Relaxed structures from a DFT study of interstitial O near the interface of amorphous Al2O3 on amorphous In3GaZn2O8

They can include metastable forms and reference structures, such as a clean host or a free molecule. Learned potentials proposed many of the starting structures, and made any amorphous part.

A periodic cell (Al52Ga10In30O159Zn20), relaxed in r2SCAN:
271
Lattice="11 0 0 0 11 0 0 0 26.1985" pbc="T T T"
O 7.591 9.494 0.223
O 0.384 10.075 0.207
In 8.223 3.548 0.365
In 2.67 3.657 0.5
O 5.572 7.183 0.626
Zn 3.675 0.248 0.739
Zn 7.055 0.278 0.842
O 9.186 5.199 1.041
Ga 5.754 5.282 1.041
O 5.994 3.181 1.103
In 3.492 7.433 1.126
In 9.426 9.13 1.098
O 1.335 7.729 1.179
O 3.88 5.21 1.33
In 0.022 6.101 1.423
Zn 10.886 2.187 1.546
O 9.015 2.204 1.706
O 3.289 9.622 1.741
O 3.436 1.891 1.821
Zn 1.357 9.765 1.986
O 5.911 0.097 2.408
O 9.435 7.504 2.419
O 1.859 3.624 2.464
O 0.41 3.925 2.459
O 0.852 0.802 2.583
O 8.874 10.534 2.574
O 6.519 5.616 2.748
In 5.362 2.107 2.755
Zn 8.435 5.73 2.768
O 3.923 7.184 3.204
Ga 2.343 1.716 3.4
Zn 3.908 5.081 3.353
Zn 8.838 2.761 3.536
Ga 10.32 0.083 3.578
O 0.237 9.433 3.643
In 4.23 9.492 3.607
O 0.522 6.487 3.658
O 7.133 1.988 3.959
O 9.329 4.529 4.124
Ga 10.147 7.727 4.148
In 7.232 10.698 4.142
O 4.602 3.476 4.158
O 6.095 8.927 4.215
O 3.487 0.423 4.251
Zn 2.28 7.113 4.308
In 0.517 4.457 4.538
In 6.273 6.868 4.529
O 10.005 1.536 4.608
O 1.706 2.587 4.943
O 2.55 5.29 4.899
O 8.45 7.149 5.007
O 2.909 8.722 5.22
Zn 1.14 9.477 5.399
O 8.83 10.196 5.541
In 6.253 2.889 5.619
O 6.722 5.001 5.682
O 10.778 8.104 5.92
Zn 4.25 0.522 6.021
O 6.295 0.49 5.972
In 8.815 5.053 6.131
In 3.108 3.872 6.209
O 5.105 6.972 6.296
In 9.102 1.088 6.467
Zn 1.151 1.563 6.534
O 10.974 4.849 6.499
O 4.486 2.383 6.631
O 8.071 2.985 6.76
In 8.783 8.447 6.823
O 1.179 10.646 6.875
In 3.837 8.295 7.145
Zn 0.289 6.612 7.155
Zn 5.781 5.508 7.336
O 10.588 1.925 7.552
O 4.237 10.341 7.614
O 2.083 2.832 7.75
O 9.246 6.503 7.687
O 1.73 7.789 7.891
O 7.105 8.779 8.007
In 6.365 10.79 8.001
O 4.115 4.728 8.102
Ga 0.891 9.5 8.248
O 8.301 0.567 8.363
In 3.955 2.563 8.721
O 10.131 9.206 8.819
O 5.904 1.731 8.921
In 7.737 2.79 8.862
O 6.785 4.839 8.916
In 0.344 3.066 9.073
Zn 8.581 5.624 9.288
O 4.319 8.072 9.261
O 9.41 3.88 9.692
Zn 2.259 7.525 9.83
In 6.529 8.203 9.945
O 1.764 9.686 9.873
In 3.902 10.14 9.888
O 3.207 1.105 10.018
In 9.26 0.081 10.127
In 4.797 5.205 10.07
O 6.023 10.246 10.212
O 10.799 1.404 10.409
O 1.812 3.752 10.386
O 8.471 7.233 10.432
Ga 10.128 8.076 10.355
O 0.497 6.917 10.607
Zn 1.436 0.481 10.673
O 4.612 3.253 10.737
Zn 5.939 1.624 10.924
O 7.936 1.672 10.861
O 3.18 6.325 11.066
O 5.993 6.504 11.157
O 9.839 9.543 11.528
Ga 2.973 2.76 11.568
In 9.246 2.932 11.831
In 1.411 5.321 11.838
O 3.719 9.543 12.018
Zn 7.862 6.384 12.152
O 2.082 1.301 12.331
In 4.471 7.488 12.303
O 10.835 4.011 12.418
O 7.953 4.524 12.585
O 5.295 1.236 12.692
O 6.243 8.579 12.664
O 2.884 4.094 12.848
Zn 5.518 10.354 12.778
O 10.007 1.405 13.307
Ga 9.916 8.977 13.299
O 8.701 7.569 13.498
Ga 0.822 1.445 13.615
O 0.622 8.393 13.729
In 2.451 9.486 13.653
O 0.898 5.676 14.009
O 3.391 7.54 14.013
Al 10.951 4.23 14.142
Ga 5.884 2.059 14.199
O 5.675 3.906 14.241
Al 7.529 4.215 14.271
Zn 3.841 4.497 14.359
O 7.692 2.416 14.469
In 7.13 8.514 14.572
O 1.31 10.964 14.595
O 0.93 2.896 14.736
O 6.347 10.458 14.666
O 9.41 9.929 14.824
Al 0.754 7.1 14.942
O 9.441 4.498 15.021
In 9.138 1.083 15.212
O 7.279 5.707 15.343
O 3.063 9.396 15.728
O 5.243 1.576 15.925
O 4.047 5.773 15.901
Al 8.971 5.976 15.94
O 10.212 7.259 15.855
Al 3.637 7.644 15.854
O 5.619 7.687 15.935
O 1.919 6.892 16.223
Al 6.145 0.068 16.284
O 3.006 3.532 16.285
Al 9.768 8.963 16.307
Al 1.819 10.536 16.281
Al 5.77 5.857 16.381
Al 1.228 2.652 16.489
O 8.081 8.466 16.617
O 10.392 2.07 16.692
Al 2.378 5.201 16.697
O 7.83 0.399 16.788
O 2.054 1.156 16.894
Al 4.543 2.879 16.949
O 0.285 9.728 16.949
O 0.65 4.319 17.053
O 5.74 4.189 17.218
Al 9.784 3.592 17.397
O 5.496 9.854 17.391
O 8.893 5.174 17.522
Al 6.537 8.283 17.48
O 8.045 2.895 17.825
O 3.856 7.761 17.864
O 6.623 6.417 17.961
Al 7.272 4.47 18.106
O 2.59 10.272 18.227
Al 7.923 1.238 18.337
Al 4.086 9.416 18.343
O 4.212 2.049 18.451
O 2.552 5.314 18.454
Al 2.55 1.155 18.716
Al 0.837 9.633 18.684
O 1.437 2.591 18.842
Al 2.713 6.975 18.954
Al 1.108 4.388 19.087
O 6.476 0.619 19.156
O 10.195 3.512 19.196
O 1.334 8.016 19.175
O 6.832 8.568 19.235
O 10.155 9.105 19.287
O 9.329 0.906 19.369
O 0.039 5.773 19.456
O 0.779 0.222 19.578
Al 10.887 1.873 19.553
Al 7.219 6.841 19.683
O 7.51 4.764 19.866
Al 10.669 7.457 19.926
Al 5.084 1.567 19.954
Al 9.44 5.058 19.977
O 8.925 6.831 20.061
O 4.533 9.381 20.136
Al 6.384 10.018 20.275
Al 9.489 10.378 20.264
O 3.362 0.903 20.398
O 3.429 6.807 20.556
O 5.936 2.856 20.942
O 1.822 4.344 20.922
O 5.936 6.423 20.86
O 7.976 10.225 21.061
O 0.425 1.924 21.297
Al 6.152 4.667 21.293
Al 4.826 7.79 21.301
O 5.581 0.387 21.374
Al 0.951 0.21 21.477
Al 3.796 10.501 21.473
Al 2.946 5.519 21.647
O 0.164 7.442 21.64
O 2.078 9.844 21.552
O 9.852 4.652 21.663
O 10.409 10.419 21.751
O 6.168 8.806 21.966
Al 1.368 3.115 22.104
O 4.38 4.587 22.161
Al 6.536 1.689 22.255
Al 1.711 8.171 22.401
Al 0.13 5.77 22.556
O 3.624 8.291 22.592
Al 7.57 9.562 22.642
O 8.197 2.272 22.665
O 7.192 4.857 22.816
O 1.905 6.319 22.828
O 2.785 2.407 22.963
Al 8.81 4.053 22.966
O 4.001 10.913 23.281
O 1.035 0.433 23.434
Al 4.186 3.377 23.43
O 0.676 4.053 23.385
Al 10.442 9.975 23.433
O 8.982 8.879 23.467
O 7.071 0.073 23.558
O 5.623 2.369 23.64
O 9.873 5.903 23.825
Al 2.679 0.865 23.866
O 0.749 8.813 23.879
O 4.991 6.429 24.051
Al 8.518 1.435 24.232
Al 6.545 5.773 24.218
Al 4.134 7.897 24.22
Al 5.439 10.781 24.326
Al 9.243 7.379 24.447
O 9.841 0.297 24.563
O 9.335 3.367 24.598
O 7.542 7.122 24.842
O 5.385 9.085 24.807
Al 0.047 3.855 24.999
O 4.054 3.367 25.204
Al 0.558 0.589 25.325
O 2.811 8.035 25.363
O 2.375 0.641 25.545
O 7.464 1.776 25.62
Al 5.699 2.539 25.558
O 6.588 4.631 25.559
Al 1.026 8.415 25.648
O 5.207 0.74 25.791
O 10.258 7.774 25.834
Al 6.549 8.227 25.839
O 0.431 2.3 25.868
O 0.99 4.878 26.1

A periodic cell (Al52Ga10In30O159Zn20, charge +1, net moment 1 μB), relaxed in r2SCAN:
271
Lattice="11 0 0 0 11 0 0 0 26.1985" pbc="T T T"
O 7.574 9.45 0.228
O 0.421 10.128 0.202
In 8.273 3.529 0.305
In 2.618 3.636 0.444
O 5.591 7.118 0.614
Zn 3.644 0.255 0.726
Zn 6.966 0.222 0.805
Ga 5.745 5.218 1.046
O 9.207 5.201 1.024
O 5.994 3.156 1.108
In 3.51 7.408 1.125
In 9.424 9.171 1.109
O 1.359 7.763 1.206
O 3.866 5.178 1.319
In 0.028 6.14 1.432
Zn 10.905 2.249 1.5
O 9.039 2.233 1.707
O 3.293 9.625 1.729
O 3.435 1.884 1.82
Zn 1.356 9.772 1.984
O 5.89 0.071 2.418
O 9.41 7.523 2.426
O 1.888 3.632 2.463
O 0.444 3.949 2.478
O 0.843 0.844 2.58
O 8.867 10.565 2.571
O 6.519 5.581 2.749
Zn 8.428 5.732 2.733
In 5.35 2.094 2.752
O 3.93 7.169 3.216
Zn 3.812 5.026 3.319
Ga 2.344 1.734 3.391
Ga 10.329 0.121 3.55
Zn 8.828 2.768 3.522
O 0.224 9.46 3.643
In 4.207 9.504 3.595
O 0.507 6.506 3.671
O 7.124 1.984 3.955
O 9.323 4.532 4.123
Ga 10.119 7.742 4.144
In 7.222 10.661 4.097
O 4.563 3.457 4.167
O 3.501 0.444 4.258
Zn 2.275 7.118 4.306
O 6.05 8.928 4.263
In 0.491 4.477 4.547
In 6.207 6.846 4.489
O 9.985 1.529 4.643
O 1.684 2.586 4.948
O 2.515 5.286 4.913
O 8.414 7.128 5.004
O 2.867 8.748 5.216
Zn 1.096 9.486 5.414
O 8.803 10.133 5.495
In 6.234 2.907 5.598
O 6.688 4.993 5.681
O 10.752 8.088 5.92
Zn 4.295 0.518 6.007
O 6.391 0.529 6.005
In 8.778 5.077 6.106
In 3.094 3.846 6.197
O 5.055 6.939 6.275
In 8.921 1.033 6.385
Zn 1.092 1.568 6.5
O 10.952 4.802 6.54
O 4.481 2.369 6.639
O 8.074 3 6.75
In 8.748 8.419 6.803
O 0.985 10.687 6.885
In 3.823 8.294 7.119
Zn 0.263 6.601 7.156
Zn 5.748 5.501 7.333
O 10.461 2.101 7.443
O 4.245 10.336 7.582
O 9.229 6.489 7.683
O 2.034 2.782 7.752
O 1.702 7.799 7.87
O 7.083 8.772 7.984
In 6.366 10.785 8.023
O 4.083 4.695 8.097
O 8.327 0.575 8.347
Ga 0.847 9.496 8.257
In 3.95 2.546 8.719
O 10.097 9.187 8.83
O 5.918 1.731 8.927
In 7.74 2.794 8.853
O 6.768 4.833 8.904
In 0.359 3.181 9.082
O 4.317 8.054 9.226
Zn 8.557 5.624 9.288
O 9.41 3.881 9.695
Zn 2.236 7.527 9.811
In 6.515 8.176 9.911
O 1.777 9.659 9.85
In 3.917 10.099 9.883
O 3.274 1.069 10.011
O 10.899 1.284 10.002
In 9.254 0.062 10.131
In 4.76 5.206 10.061
O 6.04 10.225 10.202
O 1.841 3.797 10.38
O 8.451 7.23 10.429
Ga 10.109 8.068 10.364
Zn 1.492 0.483 10.607
O 0.474 6.9 10.586
O 4.605 3.254 10.736
O 7.962 1.665 10.848
Zn 5.928 1.603 10.915
O 3.16 6.343 11.055
O 5.966 6.504 11.134
O 9.843 9.549 11.529
Ga 2.975 2.795 11.584
In 1.396 5.346 11.847
In 9.137 2.985 11.9
O 3.719 9.536 12.016
Zn 7.816 6.439 12.162
O 2.017 1.344 12.262
In 4.462 7.475 12.309
O 10.823 3.974 12.38
O 7.879 4.566 12.569
O 5.293 1.224 12.681
O 6.235 8.552 12.678
Zn 5.513 10.336 12.791
O 2.874 4.119 12.859
O 9.989 1.383 13.247
Ga 9.909 8.992 13.306
O 8.695 7.588 13.498
Ga 0.8 1.442 13.592
O 0.611 8.393 13.726
In 2.445 9.465 13.651
O 0.855 5.683 13.974
O 3.379 7.518 14.014
Al 10.929 4.226 14.108
Ga 5.876 2.054 14.188
O 5.658 3.897 14.248
Al 7.5 4.236 14.267
O 7.697 2.422 14.398
Zn 3.831 4.503 14.378
In 7.115 8.502 14.588
O 1.324 10.975 14.57
O 0.9 2.893 14.716
O 6.341 10.454 14.662
O 9.416 9.945 14.831
O 9.403 4.517 14.94
Al 0.733 7.094 14.936
In 9.12 1.086 15.194
O 7.258 5.721 15.337
O 3.042 9.383 15.72
O 10.192 7.256 15.849
O 5.239 1.575 15.912
O 4.039 5.767 15.919
Al 8.963 5.959 15.918
Al 3.622 7.633 15.862
O 5.606 7.685 15.948
O 1.899 6.869 16.209
Al 6.132 0.063 16.282
O 2.991 3.524 16.273
Al 9.758 8.962 16.311
Al 1.806 10.531 16.274
Al 5.762 5.857 16.398
Al 1.204 2.646 16.471
O 8.068 8.485 16.618
O 10.367 2.073 16.673
Al 2.362 5.189 16.705
O 7.814 0.409 16.778
O 2.025 1.152 16.891
Al 4.534 2.874 16.941
O 0.277 9.72 16.949
O 0.633 4.301 17.064
O 5.739 4.18 17.22
Al 9.776 3.568 17.446
O 5.485 9.852 17.393
O 8.885 5.144 17.487
Al 6.532 8.283 17.487
O 8.039 2.876 17.855
O 3.839 7.758 17.858
O 6.628 6.41 17.965
Al 7.274 4.458 18.109
O 2.58 10.264 18.22
Al 7.916 1.215 18.346
Al 4.078 9.411 18.35
O 4.201 2.029 18.433
O 2.539 5.305 18.457
Al 2.535 1.14 18.713
Al 0.83 9.619 18.687
O 1.423 2.574 18.858
Al 2.71 6.966 18.955
Al 1.107 4.373 19.106
O 6.474 0.59 19.17
O 10.18 3.496 19.242
O 1.327 7.999 19.178
O 6.836 8.559 19.237
O 10.154 9.087 19.299
O 9.325 0.884 19.378
O 0.029 5.748 19.494
O 0.775 0.204 19.592
Al 10.883 1.854 19.577
Al 7.225 6.834 19.685
Al 5.07 1.536 19.932
O 7.52 4.748 19.872
Al 10.672 7.442 19.947
Al 9.435 5.049 20.044
O 8.924 6.822 20.089
O 4.534 9.363 20.14
Al 6.388 9.993 20.295
Al 9.49 10.358 20.28
O 3.37 0.872 20.387
O 3.444 6.791 20.543
O 5.93 2.836 20.909
O 1.833 4.325 20.913
O 5.94 6.404 20.853
O 7.981 10.2 21.085
O 0.418 1.91 21.316
Al 6.138 4.652 21.274
Al 4.83 7.769 21.295
O 5.576 0.36 21.392
Al 0.945 0.194 21.492
Al 3.79 10.472 21.483
Al 2.966 5.498 21.628
O 2.075 9.829 21.562
O 0.179 7.417 21.66
O 9.806 4.674 21.756
O 10.409 10.397 21.769
O 6.181 8.769 21.957
Al 1.393 3.093 22.101
O 4.391 4.558 22.142
Al 6.488 1.687 22.215
Al 1.73 8.156 22.412
Al 0.195 5.757 22.589
O 3.645 8.289 22.589
Al 7.597 9.475 22.645
O 8.176 2.136 22.672
O 7.183 4.777 22.795
O 1.966 6.319 22.817
O 2.812 2.371 22.928
Al 8.738 3.867 22.915
O 3.991 10.881 23.302
O 1.032 0.422 23.449
Al 4.191 3.358 23.423
O 0.748 4.061 23.366
O 9.021 8.819 23.476
Al 10.472 9.946 23.453
O 5.627 2.337 23.63
O 7.079 10.953 23.615
Al 2.679 0.862 23.868
O 0.78 8.796 23.895
O 10.198 5.945 24.043
O 5.029 6.398 24.026
Al 8.385 1.192 24.212
Al 6.57 5.712 24.207
Al 4.141 7.846 24.213
Al 5.42 10.715 24.341
Al 9.319 7.352 24.502
O 9.83 0.256 24.572
O 9.304 3.507 24.568
O 7.599 7.046 24.833
O 5.394 9.022 24.813
Al 10.978 4.114 24.938
O 4.057 3.354 25.192
Al 0.537 0.674 25.32
O 2.83 8.011 25.37
O 6.575 4.559 25.54
O 2.363 0.752 25.555
O 7.467 1.74 25.614
Al 5.707 2.541 25.555
Al 1.052 8.441 25.668
O 5.21 0.71 25.791
O 0.395 2.416 25.822
Al 6.574 8.154 25.823
O 10.271 7.838 25.9
O 1.02 4.957 26.12

A periodic cell (Al52Ga10In30O159Zn20, charge +2), relaxed in r2SCAN:
271
Lattice="11 0 0 0 11 0 0 0 26.1985" pbc="T T T"
O 7.565 9.44 0.234
O 0.418 10.129 0.195
In 8.272 3.524 0.291
In 2.619 3.659 0.428
O 5.601 7.109 0.617
Zn 3.623 0.272 0.725
Zn 6.906 0.183 0.813
Ga 5.75 5.215 1.04
O 9.202 5.195 1.031
O 6.001 3.154 1.115
In 3.519 7.419 1.113
In 9.417 9.181 1.112
O 1.365 7.772 1.204
O 3.87 5.179 1.322
In 0.019 6.164 1.419
Zn 10.929 2.258 1.479
O 9.07 2.267 1.723
O 3.3 9.634 1.723
O 3.446 1.895 1.838
Zn 1.362 9.765 1.972
O 1.87 3.617 2.439
O 9.402 7.529 2.432
O 5.875 0.068 2.462
O 0.442 3.948 2.475
O 0.847 0.846 2.554
O 8.86 10.579 2.58
Zn 8.428 5.731 2.735
In 5.359 2.108 2.768
O 6.515 5.575 2.761
O 3.95 7.189 3.201
Zn 3.873 5.057 3.315
Ga 2.34 1.713 3.388
Ga 10.34 0.136 3.529
Zn 8.839 2.774 3.544
O 0.225 9.47 3.635
In 4.242 9.52 3.579
O 0.509 6.519 3.659
O 7.137 1.989 3.958
O 9.319 4.544 4.124
Ga 10.122 7.749 4.149
In 7.234 10.688 4.149
O 4.596 3.482 4.196
O 3.459 0.422 4.267
Zn 2.284 7.132 4.272
O 6.07 8.93 4.29
In 0.502 4.493 4.54
In 6.243 6.855 4.495
O 10.009 1.537 4.626
O 1.71 2.594 4.937
O 2.535 5.299 4.867
O 8.423 7.143 5.022
O 2.896 8.736 5.212
Zn 1.13 9.498 5.385
In 6.267 2.864 5.634
O 8.788 10.186 5.572
O 6.705 4.993 5.719
O 10.757 8.13 5.917
Zn 4.246 0.512 6.016
O 6.293 0.513 5.981
In 3.149 3.853 6.12
In 8.807 5.074 6.123
O 5.057 6.923 6.282
In 9.101 1.067 6.463
Zn 1.14 1.604 6.519
O 10.963 4.87 6.502
O 4.484 2.373 6.65
O 8.094 2.983 6.767
In 8.753 8.44 6.826
O 1.099 10.691 6.86
Zn 0.281 6.636 7.141
In 3.82 8.299 7.124
Zn 5.753 5.504 7.336
O 10.591 2.009 7.509
O 4.227 10.337 7.607
O 2.06 2.879 7.722
O 9.238 6.51 7.691
O 1.715 7.817 7.875
O 7.072 8.771 8.014
In 6.361 10.79 8
O 4.106 4.732 8.106
Ga 0.867 9.517 8.236
O 8.307 0.583 8.362
In 3.939 2.57 8.714
O 10.112 9.216 8.814
O 5.894 1.736 8.923
In 7.731 2.78 8.864
O 6.755 4.847 8.895
In 0.326 3.106 9.098
Zn 8.567 5.628 9.278
O 4.277 8.068 9.25
O 9.385 3.886 9.683
Zn 2.269 7.525 9.807
O 1.752 9.701 9.858
In 3.887 10.143 9.88
O 3.187 1.113 9.997
In 6.526 8.215 9.964
In 9.245 0.072 10.139
In 4.793 5.2 10.091
O 6.005 10.255 10.197
O 10.794 1.401 10.349
Ga 10.127 8.08 10.344
O 1.827 3.767 10.37
O 8.47 7.231 10.424
O 0.509 6.923 10.57
Zn 1.419 0.481 10.664
O 4.601 3.243 10.737
Zn 5.927 1.603 10.922
O 7.922 1.661 10.858
O 3.177 6.323 11.063
O 5.987 6.516 11.156
O 9.839 9.543 11.519
Ga 2.958 2.755 11.565
In 1.394 5.34 11.829
In 9.21 2.921 11.857
O 3.72 9.553 12.021
Zn 7.878 6.375 12.143
O 2.056 1.305 12.314
In 4.464 7.481 12.314
O 10.835 3.993 12.374
O 7.913 4.513 12.542
O 5.269 1.228 12.686
O 6.225 8.599 12.654
O 2.877 4.101 12.84
Zn 5.479 10.352 12.819
O 9.991 1.395 13.291
Ga 9.905 8.985 13.295
O 8.678 7.583 13.468
Ga 0.804 1.432 13.614
O 0.606 8.383 13.709
In 2.432 9.47 13.655
O 0.879 5.675 13.97
O 3.375 7.525 14.007
Al 10.936 4.225 14.104
Ga 5.865 2.068 14.191
O 5.656 3.91 14.209
Al 7.516 4.221 14.244
O 7.678 2.415 14.427
Zn 3.822 4.485 14.38
In 7.123 8.495 14.58
O 6.326 10.445 14.65
O 1.297 10.956 14.587
O 0.918 2.899 14.715
O 9.395 9.928 14.818
O 9.408 4.513 14.927
Al 0.734 7.089 14.926
In 9.11 1.081 15.207
O 7.261 5.712 15.316
O 3.045 9.385 15.715
O 10.186 7.248 15.828
O 5.221 1.571 15.903
O 4.036 5.768 15.906
Al 8.961 5.948 15.911
Al 3.622 7.633 15.859
O 5.607 7.681 15.93
O 1.897 6.872 16.205
Al 6.115 0.061 16.275
O 2.993 3.526 16.264
Al 9.754 8.953 16.301
Al 1.804 10.524 16.284
Al 5.764 5.85 16.378
Al 1.204 2.644 16.476
O 8.064 8.476 16.61
O 10.37 2.071 16.67
Al 2.359 5.191 16.699
O 7.798 0.399 16.774
O 2.03 1.15 16.886
Al 4.528 2.87 16.942
O 0.269 9.712 16.947
O 0.632 4.301 17.066
O 5.739 4.172 17.201
Al 9.771 3.561 17.447
O 5.478 9.846 17.384
O 8.881 5.136 17.479
Al 6.527 8.277 17.479
O 3.838 7.755 17.849
O 8.035 2.867 17.851
O 6.624 6.403 17.952
Al 7.269 4.45 18.099
O 2.572 10.256 18.212
Al 7.907 1.206 18.344
Al 4.075 9.407 18.346
O 4.197 2.026 18.434
O 2.537 5.302 18.451
Al 2.531 1.135 18.711
Al 0.821 9.612 18.685
O 1.416 2.567 18.849
Al 2.707 6.963 18.946
Al 1.107 4.366 19.098
O 6.466 0.582 19.171
O 10.174 3.492 19.241
O 1.32 7.991 19.174
O 6.83 8.552 19.231
O 10.147 9.082 19.297
O 9.319 0.877 19.373
O 0.028 5.739 19.505
O 0.771 0.198 19.587
Al 10.877 1.847 19.573
Al 7.218 6.827 19.675
Al 5.064 1.53 19.931
O 7.514 4.741 19.863
Al 10.664 7.438 19.936
Al 9.427 5.038 20.046
O 8.92 6.813 20.08
O 4.529 9.358 20.136
Al 6.383 9.986 20.293
Al 9.482 10.352 20.278
O 3.363 0.866 20.384
O 3.442 6.787 20.533
O 5.936 6.397 20.845
O 5.925 2.83 20.908
O 1.832 4.315 20.903
O 7.974 10.193 21.086
O 0.414 1.904 21.313
Al 6.133 4.646 21.267
Al 4.826 7.763 21.286
O 5.569 0.352 21.395
Al 0.941 0.188 21.484
Al 3.788 10.469 21.482
Al 2.966 5.489 21.61
O 2.071 9.825 21.561
O 0.172 7.412 21.654
O 9.793 4.671 21.762
O 10.407 10.388 21.764
O 6.175 8.759 21.954
Al 1.392 3.087 22.095
O 4.386 4.553 22.14
Al 6.48 1.682 22.212
Al 1.731 8.158 22.409
Al 0.188 5.745 22.581
O 3.642 8.279 22.585
Al 7.592 9.461 22.643
O 8.167 2.119 22.683
O 7.173 4.764 22.79
O 1.956 6.317 22.791
O 2.809 2.366 22.926
Al 8.723 3.85 22.911
O 3.98 10.872 23.306
O 1.024 0.413 23.45
Al 4.189 3.352 23.42
O 0.749 4.061 23.358
Al 10.47 9.944 23.448
O 9.02 8.811 23.473
O 5.622 2.324 23.634
O 7.069 10.93 23.623
Al 2.671 0.859 23.867
O 0.773 8.787 23.891
O 5.026 6.388 24.035
O 10.225 5.951 24.054
Al 8.363 1.158 24.216
Al 6.568 5.702 24.201
Al 4.14 7.839 24.208
Al 5.41 10.704 24.342
Al 9.324 7.35 24.502
O 9.821 0.246 24.571
O 9.293 3.539 24.568
O 7.604 7.033 24.828
O 5.39 9.012 24.816
Al 10.967 4.146 24.923
O 4.059 3.352 25.192
Al 0.524 0.679 25.31
O 2.827 8.005 25.362
O 6.572 4.549 25.538
O 2.352 0.773 25.556
O 7.467 1.729 25.626
Al 5.708 2.537 25.557
Al 1.05 8.443 25.663
O 5.206 0.701 25.799
O 0.374 2.422 25.805
Al 6.576 8.14 25.815
O 10.266 7.835 25.911
O 1.012 4.965 26.121
